[RPBE//r²SCAN+rVV10] clean Ge(001)-2×1, reaction SiHCl3(g) → SiHCl2* + Cl* (dissociative adsorption; the two halves go to the two atoms of one dimer) at whichever two nearby dimer atoms give the lowest path (bare Ge and bare Ge), 2.56 nm² cell (remark: r2SCAN+rVV10 missed its lab check on barriers): activation barrier relative to the adsorbed state = 0.42 eV, ETS relative to separated reactants = 0.67 eV, activation energy for the back reaction = 1.32 eV, max(Ej − Ei) over all states i and later states j of the reaction path = 0.67 eV
[r²SCAN+rVV10] amorphous WO3, OH coverage 4.1 nm⁻² (native WOx model), reaction MoO2(acac)2 → MoO2(acac)* + acac* (MoO2(acac)2 = bis(acetylacetonato)dioxomolybdenum), simulation cell cross-section 1.46 nm² (remark: this method missed its lab check on barriers; from a constrained structure, not a true saddle; one patch of a glass that a learned potential made): activation energy from the adsorbed state = 1.66 eV, ETS relative to the separated reactants = 0.15 eV
[RPBE//r²SCAN+rVV10] W(110) with 0.9 F per nm² on its terrace, etch step *WOF3 + *F → WOF4(g) (the W is an adatom, and takes F from the terrace), 1.13 nm² cell (remark: not checked against measurements; a higher saddle may lie on the way): activation energy Ea = 0.83 eV, transition-state energy relative to the adsorbed products = 0.21 eV, overall activation barrier including product desorption (maximum energy increase from any state to a subsequent one) = 1.97 eV
[ωB97M-V//r²SCAN+rVV10] alpha-cristobalite SiO2 (101) surface, single silanol coverage 4.9 /nm², reaction O-H* + SiMe3(NEt2) → O-SiMe3* + HNEt2 (first ligand exchange), periodic surface cell, 1.63 nm² (remark: r2SCAN+rVV10 missed its lab check on barriers; the saddle covers only part of the step): activation barrier relative to the adsorbed state = 0.54 eV, ETS relative to separated reactants = -0.45 eV, energy barrier of the reverse surface reaction, from adsorbed products = 1.03 eV, effective energy barrier including the desorption step (largest climb from any state to any later state) = 0.54 eV
[HSE06-D3(BJ)//r²SCAN+rVV10 with a CCSD(T) cluster correction] (0001)-oriented β-Si3N4 covered by NH2 and NH species at respective areal densities of 6.0 and 6.0 per nm², etch step (*N)2(*NH)Si(OH) + HF(g) + H2O(g) → (*N)2SiF(OH)···*NH2 + H2O(g) (HF adding across the Si-N back bond (to *NH), with H2O as the proton's relay), supercell cross-section 1.50 nm² (remark: r2SCAN+rVV10 missed its lab check on barriers): activation barrier relative to the adsorbed reactants = 1.48 eV, TS energy relative to isolated reactants = 0.37 eV, reverse activation energy from an intermediate = 0.80 eV
[ωB97M-V//r²SCAN+rVV10] amorphous MoO3 with 4.1 × 10¹⁴ OH/cm² (model of Mo native oxide), reaction butanal → butanal* (bound by its C and its O), simulation cell cross-section 1.46 nm² (remark: r2SCAN+rVV10 missed its lab check on barriers; a lower path may exist; one patch of a glass that a learned potential made): activation energy from the adsorbed state = 1.12 eV, ETS relative to the separated reactants = 0.13 eV
[r²SCAN+rVV10] clean, stepped (001) surface of silicon (2×1, SB steps, rebonded edge), reaction SiCl2(g) → SiCl2* (addition to dangling bonds; the Si atom bridges the two sites) at the two atoms of the upper terrace's last dimer (bare Si and bare Si), periodic surface cell, 4.73 nm² (remark: this method missed its lab check on barriers; no saddle was found; the steps were kept buckled, though a level form with spins is lower in some methods): barrier height with respect to the start of the path = 0.00 eV
[ωB97M-V//r²SCAN+rVV10] amorphous HfO2 with 6.7 OH per nm², reaction O-H* + PH3 → O-PH2* + H2, 1.19 nm² cell (remark: r2SCAN+rVV10 missed its lab check on barriers; a lower path may exist; one patch of a glass that a learned potential made): activation energy from the adsorbed state = 2.65 eV, ETS relative to the separated reactants = 2.04 eV